| compound | system | theory | magnetisation integrated within the Mo's atomic spheres at t = 122.28 fs [μB] | magnetisation integrated within the Mo's atomic spheres at t = 161.28 fs [μB] | magnetisation integrated within the Mo's atomic spheres at t = 206.28 fs [μB] | magnetisation integrated within the Mo's atomic spheres at t = 260.28 fs [μB] |
|---|---|---|---|---|---|---|
| Mo(110), with half a layer of O in threefold hollows (2×1) | recoil ejection of Mo from the surface, kick along the outward normal to the Mo atom, which has 10 Mo-Mo and 1 Mo-O bonds to the surface and lies 1.20 Å below the highest atom, 1.12 nm² cell at 0 K, one trajectory after a recoil of 9.246 eV | r2SCAN molecular dynamics | 4.29 | 4.48 | 4.53 | 4.54 |